Calculated properties

When a monoclinic N1 Ni2 Sn2 Sr2(0 1 0) slab (space group C2/m, monoclinic) (4.2 Å thick film) is calculated with DFT (PBEsol), the surface energy per unit area is 1.03 J m⁻². We ran DFT (r2SCAN) on the (100) surface of YSc2N3 (space group Cmcm) (17.1 Å film) and found that its surface energy per unit area is 1.66 J m⁻².